Simulation summary

Crystal  System  Theory  Remark  EA [eV]
zirconium disulphide  2D sheet, constrained to the ZrSe2 lattice  PBE  -  5.86
Hf3S4Se2  2D sheet, under an in-plane biaxial strain of -1.5%  PBEsol  -  5.12
In2TeSe  sheet, +2% uniaxial strain in its plane, at right angles to a shortest lattice vector  PBEsol  doubtful  4.26
HfSeTe  2D sheet, under an in-plane biaxial strain of +1%  r2SCAN  -  4.68
CdSeMoO6  sheet, -3% biaxial strain in its plane  HSE06@PBE  -  4.54
Ge2SSe  2D sheet  PBEsol  doubtful: it relaxed to a cell whose proportions differ from the given one's by over 8%  3.39
WMoO6  2D sheet, uniaxial strain ε_xx = -2.4%, x ∥ shortest lattice vector  PBEsol  doubtful  6.81
calcium dichloride  2D sheet, under an in-plane biaxial strain of +1.2%  HSE06  -  1.78
GST-124  2D sheet, under an in-plane biaxial strain of -1%  PBEsol  doubtful  4.03
InGaO2  2D sheet  HSE06@PBE  doubtful  6.45
Bi2Sc2Se3TeS2  sheet  PBE  doubtful  4.91
AlIn4GaTe3Se3  2D sheet  r2SCAN  doubtful  3.78
SnSSe  sheet  TPSS  -  5.06
hafnium(IV) sulfide  2D sheet  HSE06  -  4.89
MoS2  sheet  rSCAN  -  4.51
SnCdSe2  2D sheet, uniaxial strain ε_xx = +1.5%, x ∥ shortest lattice vector  r2SCAN+D3(BJ)  doubtful  4.04
SnGeRhVS6  2D sheet  PBE  doubtful  3.87
Al4TeSSe2  sheet  PBEsol  doubtful  4.03
germanium(II) selenide  2D sheet, under an in-plane biaxial strain of +3%  PBEsol  -  3.65
Pt3SSe5  sheet  PBE  doubtful  4.16
MnFeBr4  2D sheet  PBEsol+U  -  4.01
Ge2PBr  2D sheet  SCAN  -  4.38
WMoSe4  2D sheet, constrained to the WMoS4 lattice  SCAN  -  3.73
tin(II) selenide  2D sheet  HSE06@PBE  -  3.26